Formula, Symmetry, Case, Theory, Remark, Result
monoclinic NiTa2Se7, C2/m, conduction electrons, r2SCAN + SOC, "The undoped crystal's own electrons and holes change the coefficient by 10 μV/K or more up to 10²⁰ per cm³ at 300 K, up to 10²⁰ at 600 K and up to 10²¹ at 900 K, and the second set's often at heavier doping and lower temperature too. Those values, of which some even have their sign reversed, hang on the overlap, and on giving electrons and holes the same relaxation time. r2SCAN can close a real gap. HSE06 gives these bands no gap", thermoelectric power (TEP) at 900 K with doping of 1e+18 per cubic centimetre 5 μV K⁻¹; thermoelectric power (TEP) at 900 K with doping of 1e+19 per cubic centimetre 4 μV K⁻¹; thermoelectric power (TEP) at 900 K with doping of 1e+20 per cubic centimetre -1 μV K⁻¹; thermoelectric power (TEP) at 900 K with doping of 1e+21 per cubic centimetre -32 μV K⁻¹
Ag2InBS4, I-4, holes, HSE06 + SOC, -, thermoelectric power (TEP) at 900 K with doping of 1e+18 per cubic centimetre 764 μV K⁻¹; thermoelectric power (TEP) at 900 K with doping of 1e+19 per cubic centimetre 566 μV K⁻¹; thermoelectric power (TEP) at 900 K with doping of 1e+20 per cubic centimetre 369 μV K⁻¹; thermoelectric power (TEP) at 900 K with doping of 1e+21 per cubic centimetre 183 μV K⁻¹
orthorhombic sodium tetrachlorogallate, P212121, hole transport, HSE06 + SOC, "The holes are so heavy that they may hop rather than move in bands, which the calculation assumes", thermoelectric power (TEP) at 900 K with doping of 1e+18 per cubic centimetre 834 μV K⁻¹; thermoelectric power (TEP) at 900 K with doping of 1e+19 per cubic centimetre 636 μV K⁻¹; thermoelectric power (TEP) at 900 K with doping of 1e+20 per cubic centimetre 438 μV K⁻¹; thermoelectric power (TEP) at 900 K with doping of 1e+21 per cubic centimetre 241 μV K⁻¹
hexagonal BeNaSb, P63/mmc, conduction electrons, HSE06 + SOC, -, thermoelectric power (TEP) at 900 K with doping of 1e+18 per cubic centimetre -726 μV K⁻¹; thermoelectric power (TEP) at 900 K with doping of 1e+19 per cubic centimetre -532 μV K⁻¹; thermoelectric power (TEP) at 900 K with doping of 1e+20 per cubic centimetre -336 μV K⁻¹; thermoelectric power (TEP) at 900 K with doping of 1e+21 per cubic centimetre -156 μV K⁻¹
Lu2O2(O2), C2/m, electrons, r2SCAN + SOC, -, thermoelectric power (TEP) at 900 K with doping of 1e+18 per cubic centimetre -833 μV K⁻¹; thermoelectric power (TEP) at 900 K with doping of 1e+19 per cubic centimetre -635 μV K⁻¹; thermoelectric power (TEP) at 900 K with doping of 1e+20 per cubic centimetre -436 μV K⁻¹; thermoelectric power (TEP) at 900 K with doping of 1e+21 per cubic centimetre -238 μV K⁻¹
orthorhombic LaAsS, Pnma, conduction electrons, HSE06 + SOC, -, thermoelectric power (TEP) at 900 K with doping of 1e+18 per cubic centimetre -34 μV K⁻¹; thermoelectric power (TEP) at 900 K with doping of 1e+19 per cubic centimetre -73 μV K⁻¹; thermoelectric power (TEP) at 900 K with doping of 1e+20 per cubic centimetre -113 μV K⁻¹
pentahydrite (MgSO4·5H2O), -, conduction electrons, HSE06 + SOC, -, thermoelectric power (TEP) at 900 K with doping of 1e+18 per cubic centimetre -551 μV K⁻¹; thermoelectric power (TEP) at 900 K with doping of 1e+19 per cubic centimetre -354 μV K⁻¹; thermoelectric power (TEP) at 900 K with doping of 1e+20 per cubic centimetre -170 μV K⁻¹
2H-CuScO2, P63/mmc, electrons, HSE06 + SOC, -, thermoelectric power (TEP) at 900 K with doping of 1e+18 per cubic centimetre -752 μV K⁻¹; thermoelectric power (TEP) at 900 K with doping of 1e+19 per cubic centimetre -554 μV K⁻¹; thermoelectric power (TEP) at 900 K with doping of 1e+20 per cubic centimetre -359 μV K⁻¹; thermoelectric power (TEP) at 900 K with doping of 1e+21 per cubic centimetre -181 μV K⁻¹
orthorhombic BiHSe2O6, Cmc21, conduction electrons, HSE06 + SOC, -, thermoelectric power (TEP) at 900 K with doping of 1e+18 per cubic centimetre -684 μV K⁻¹; thermoelectric power (TEP) at 900 K with doping of 1e+19 per cubic centimetre -486 μV K⁻¹; thermoelectric power (TEP) at 900 K with doping of 1e+20 per cubic centimetre -291 μV K⁻¹; thermoelectric power (TEP) at 900 K with doping of 1e+21 per cubic centimetre -114 μV K⁻¹
monoclinic silver sulphite, P21/c, hole transport, r2SCAN + SOC, -, thermoelectric power (TEP) at 900 K with doping of 1e+18 per cubic centimetre 762 μV K⁻¹; thermoelectric power (TEP) at 900 K with doping of 1e+19 per cubic centimetre 564 μV K⁻¹; thermoelectric power (TEP) at 900 K with doping of 1e+20 per cubic centimetre 366 μV K⁻¹; thermoelectric power (TEP) at 900 K with doping of 1e+21 per cubic centimetre 176 μV K⁻¹
monoclinic BiSrO3, C2/c, conduction electrons, r2SCAN + SOC, "The undoped crystal's own electrons and holes change the coefficient by 10 μV/K or more up to 10¹⁸ per cm³ at 900 K, and the second set's often at heavier doping and lower temperature too. Those values hang on the gap, and on giving electrons and holes the same relaxation time. r2SCAN usually makes a gap too narrow. HSE06 gives these bands a gap of 1.29 eV", thermoelectric power (TEP) at 900 K with doping of 1e+18 per cubic centimetre -360 μV K⁻¹; thermoelectric power (TEP) at 900 K with doping of 1e+19 per cubic centimetre -399 μV K⁻¹; thermoelectric power (TEP) at 900 K with doping of 1e+20 per cubic centimetre -219 μV K⁻¹; thermoelectric power (TEP) at 900 K with doping of 1e+21 per cubic centimetre -80 μV K⁻¹
BaAgScSe2S, Cmcm, holes, r2SCAN + SOC, -, thermoelectric power (TEP) at 900 K with doping of 1e+18 per cubic centimetre 632 μV K⁻¹; thermoelectric power (TEP) at 900 K with doping of 1e+19 per cubic centimetre 437 μV K⁻¹; thermoelectric power (TEP) at 900 K with doping of 1e+20 per cubic centimetre 252 μV K⁻¹; thermoelectric power (TEP) at 900 K with doping of 1e+21 per cubic centimetre 114 μV K⁻¹
triclinic Ag5AsSe4, P1, conduction electrons, HSE06 + SOC, -, thermoelectric power (TEP) at 900 K with doping of 1e+18 per cubic centimetre -645 μV K⁻¹; thermoelectric power (TEP) at 900 K with doping of 1e+19 per cubic centimetre -448 μV K⁻¹; thermoelectric power (TEP) at 900 K with doping of 1e+20 per cubic centimetre -262 μV K⁻¹; thermoelectric power (TEP) at 900 K with doping of 1e+21 per cubic centimetre -114 μV K⁻¹
orthorhombic GaCaB3O7, Cmme, conduction electrons, r2SCAN + SOC, -, thermoelectric power (TEP) at 900 K with doping of 1e+18 per cubic centimetre -581 μV K⁻¹; thermoelectric power (TEP) at 900 K with doping of 1e+19 per cubic centimetre -384 μV K⁻¹; thermoelectric power (TEP) at 900 K with doping of 1e+20 per cubic centimetre -196 μV K⁻¹; thermoelectric power (TEP) at 900 K with doping of 1e+21 per cubic centimetre -62 μV K⁻¹
CsCu2Sc3Te6, C2/m, electrons, HSE06 + SOC, -, thermoelectric power (TEP) at 900 K with doping of 1e+18 per cubic centimetre 24 μV K⁻¹; thermoelectric power (TEP) at 900 K with doping of 1e+19 per cubic centimetre -285 μV K⁻¹; thermoelectric power (TEP) at 900 K with doping of 1e+20 per cubic centimetre -284 μV K⁻¹; thermoelectric power (TEP) at 900 K with doping of 1e+21 per cubic centimetre -110 μV K⁻¹
hexagonal Nb3SnS6, P63/mcm, conduction electrons, HSE06 + SOC, -, thermoelectric power (TEP) at 900 K with doping of 1e+18 per cubic centimetre 32 μV K⁻¹; thermoelectric power (TEP) at 900 K with doping of 1e+19 per cubic centimetre 32 μV K⁻¹; thermoelectric power (TEP) at 900 K with doping of 1e+20 per cubic centimetre 32 μV K⁻¹; thermoelectric power (TEP) at 900 K with doping of 1e+21 per cubic centimetre 41 μV K⁻¹